Computed values

According to DFT (r2SCAN), tantalum incorporated on the hafnium sublattice adjacent to gallium incorporated on the hafnium sublattice (Ta$_\text{Hf}$–Ga$_\text{Hf}$) in HfZrO$_4$ (HZO) [#7] (polar orthorhombic phase, Hf and Zr in alternate (001) planes, charge 0) (remark: such values missed their lab check, which had only other elements) has an initial-state Zr 3d core-level binding energy shift relative to the pristine crystal for an atom 4.9 Å from the defect center of 0.15 eV and an initial-state Hf 4f core-level binding energy shift relative to the pristine crystal for an atom 5.5 Å from the defect center of -0.13 eV.
At the DFT (r2SCAN) level, a missing oxygen atom adjacent to fluorine incorporated on the oxygen sublattice (V$_\text{O}$–F$_\text{O}$) in ZrSiO$_4$ (zirconium silicate) [#141] (charge -1) (remark: such values missed their lab check, which had only other elements) shows an initial-state Zr 3d core-level binding energy shift relative to the pristine crystal for an atom 1.9 Å from the defect center of -0.76 eV, an initial-state Zr 3d core-level binding energy shift relative to the pristine crystal for an atom 3.1 Å from the defect center of -1.05 eV and an initial-state Zr 3d core-level binding energy shift relative to the pristine crystal for an atom 3.3 Å from the defect center of -0.15 eV.